## rhombohedral LaOF in R3̄m, no. 166
r2SCAN+rVV10 results
ρ: 6.10 g/cm^3
E_hull (compound itself excluded from the hull): -54 meV/atom
cohesive energy: 6.86 eV per atom
measured: LaOF (phase not stated): density 6.02 g/cm³

## Bi3B5O12 in Pnma
r2SCAN+rVV10 results
ρ: 6.25 g/cm^3
E_hull (compound itself excluded from the hull): 16 meV/atom
cohesive energy: 5.86 eV per atom

## Sr₃Ge₂As₄ in C2/c, no. 15
DFT-r2SCAN results
ρ: 4.66 g/cm^3
E_hull (compound itself excluded from the hull): 9 meV/atom
cohesive energy: 3.69 eV per atom

## GaS in R-3m
r2SCAN+rVV10 results
ρ: 3.91 g/cm^3
E_hull (compound itself excluded from the hull): 6 meV/atom
cohesive energy: 3.82 eV per atom
measured: GaS (P63/mmc): density 3.86 g/cm³ (298 K)

## YRh₆Sb₄ in P6̄m2, no. 187
DFT-r2SCAN results
ρ: 9.97 g/cm^3
E_hull (compound itself excluded from the hull): -9 meV/atom
cohesive energy: 4.90 eV per atom
DOS at the Fermi level: 0.50 per eV per atom

## zinc-blende CdS
r2SCAN+rVV10 results
ρ: 4.79 g/cm^3
E_hull (compound itself excluded from the hull): -393 meV/atom
cohesive energy: 2.99 eV per atom
measured: density 4.83 g/cm³ (cubic, 298 K); CdS (P63mc): cohesive energy 131.6 kcal/mol

## Hf₂Sb₃Te in Cm, no. 8
DFT-r2SCAN results
ρ: 9.44 g/cm^3
E_hull (compound itself excluded from the hull): 27 meV/atom
cohesive energy: 4.35 eV per atom
DOS at the Fermi level: 0.40 per eV per atom

## DyCu₄Al in P3m1, no. 156
DFT-r2SCAN results
ρ: 8.13 g/cm^3
DOS at the Fermi level: 0.558 per eV per atom

## AlAsSe3 in P21
r2SCAN+rVV10 results
ρ: 4.41 g/cm^3
E_hull (compound itself excluded from the hull): 47 meV/atom
cohesive energy: 3.50 eV per atom

## sigma-phase Ta₂Al
DFT-r2SCAN results
ρ: 12.69 g/cm^3
E_hull (compound itself excluded from the hull): -40 meV/atom
cohesive energy: 6.80 eV per atom
DOS at the Fermi level: 0.52 per eV per atom
measured: density 12.774 g/cm³ (X-ray)

## Gd(OH)₂Cl in P2₁/m, no. 11
DFT-r2SCAN results
ρ: 5.19 g/cm^3
E_hull (compound itself excluded from the hull): -47 meV/atom
cohesive energy: 4.86 eV per atom

## Mn₅O₈ in C2/m, no. 12
r2SCAN+U+rVV10 results
ρ: 4.94 g/cm^3
E_hull (compound itself excluded from the hull): 3 meV/atom
measured: density 4.85 g/cm³ (monoclinic, 293 K)

## double perovskite Ca₂ScSbO₆
DFT-r2SCAN results
ρ: 4.68 g/cm^3
E_hull (compound itself excluded from the hull): -54 meV/atom
cohesive energy: 5.73 eV per atom

## Dy₂AlS in Cmcm, no. 63
DFT-r2SCAN results
ρ: 7.00 g/cm^3
E_hull (compound itself excluded from the hull): 8 meV/atom
DOS at the Fermi level: 0.43 per eV per atom

## Li₂CdSnSe₄ in I4̄2m, no. 121
r2SCAN+rVV10 results
ρ: 4.54 g/cm^3
E_hull (compound itself excluded from the hull): -18 meV/atom
cohesive energy: 3.27 eV per atom
measured: Li2CdSnSe4 (orthorhombic): density 4.511 g/cm³ (calculated from X-ray cell)

## CaMg₄Sn₂ in P4₂/mnm, no. 136
DFT-r2SCAN results
ρ: 3.51 g/cm^3
E_hull (compound itself excluded from the hull): 54 meV/atom
cohesive energy: 2.54 eV per atom
DOS at the Fermi level: 0.36 per eV per atom

## TaNb2W8 in C2/m
DFT-r2SCAN results
ρ: 16.95 g/cm^3
E_hull (compound itself excluded from the hull): 13 meV/atom
cohesive energy: 7.75 eV per atom
DOS at the Fermi level: 0.37 per eV per atom

## PrNi₃Ge₂ in C2/m, no. 12
DFT-r2SCAN results
ρ: 8.21 g/cm^3
E_hull (compound itself excluded from the hull): 15 meV/atom
DOS at the Fermi level: 0.51 per eV per atom

## CaZrN₂ in R3̄m, no. 166
DFT-r2SCAN results
ρ: 4.98 g/cm^3
E_hull (compound itself excluded from the hull): -159 meV/atom
cohesive energy: 6.10 eV per atom

## η-Ti₃Cu₃O
DFT-r2SCAN results
ρ: 6.68 g/cm^3
E_hull (compound itself excluded from the hull): 5 meV/atom
cohesive energy: 5.00 eV per atom
DOS at the Fermi level: 0.61 per eV per atom

## Hf₂TiSi₂ in P4/mbm, no. 127
DFT-r2SCAN results
ρ: 8.92 g/cm^3
E_hull (compound itself excluded from the hull): 28 meV/atom
cohesive energy: 6.22 eV per atom
DOS at the Fermi level: 0.37 per eV per atom

## Ca3Cu8Sn4 in P63mc
DFT-r2SCAN results
ρ: 6.68 g/cm^3
E_hull (compound itself excluded from the hull): 5 meV/atom
cohesive energy: 3.66 eV per atom
DOS at the Fermi level: 0.37 per eV per atom

## TiMoTc₂ in Fm3̄m, no. 225
r2SCAN+rVV10 results
ρ: 9.56 g/cm^3
E_hull (compound itself excluded from the hull): -51 meV/atom
cohesive energy: 6.45 eV per atom
DOS at the Fermi level: 0.31 per eV per atom

## GaNbO₄ in C2/m, no. 12
DFT-r2SCAN results
ρ: 5.04 g/cm^3
E_hull (compound itself excluded from the hull): -11 meV/atom
cohesive energy: 6.00 eV per atom

## NbSi in Cmcm, no. 63
DFT-r2SCAN results
ρ: 6.55 g/cm^3
E_hull (compound itself excluded from the hull): 40 meV/atom
cohesive energy: 6.15 eV per atom
DOS at the Fermi level: 0.51 per eV per atom

## ScPt₂In₂ in P3̄m1, no. 164
r2SCAN+rVV10 results
ρ: 11.16 g/cm^3
E_hull (compound itself excluded from the hull): -6 meV/atom
cohesive energy: 5.25 eV per atom
DOS at the Fermi level: 0.27 per eV per atom

## ZrCoGe₃ in Pbcm, no. 57
DFT-r2SCAN results
ρ: 7.53 g/cm^3
E_hull (compound itself excluded from the hull): 24 meV/atom
cohesive energy: 4.81 eV per atom
DOS at the Fermi level: 0.43 per eV per atom

## Zr₄₀Si₁₀N₂₁ in Amm2, no. 38, spin polarization neglected
DFT-r2SCAN results
ρ: 6.47 g/cm^3
cohesive energy: 6.69 eV per atom
DOS at the Fermi level: 0.389 per eV per atom

## Hf₂₀Ir₁₁ in Amm2, no. 38, spin polarization neglected
DFT-r2SCAN results
ρ: 15.76 g/cm^3
cohesive energy: 7.39 eV per atom
DOS at the Fermi level: 0.843 per eV per atom

## Hf₄GaC₂ in Cmcm, no. 63
DFT-r2SCAN results
ρ: 12.21 g/cm^3
E_hull (compound itself excluded from the hull): 35 meV/atom
cohesive energy: 7.10 eV per atom
DOS at the Fermi level: 0.41 per eV per atom

## Zr₃AgN in Cmcm, no. 63
DFT-r2SCAN results
ρ: 7.41 g/cm^3
E_hull (compound itself excluded from the hull): -9 meV/atom
cohesive energy: 5.82 eV per atom
DOS at the Fermi level: 0.66 per eV per atom

## Ca24FeRu5O36 in P-3
DFT-r2SCAN results
ρ: 4.16 g/cm^3
E_hull (compound itself excluded from the hull): 26 meV/atom
cohesive energy: 5.55 eV per atom
DOS at the Fermi level: 0.11 per eV per atom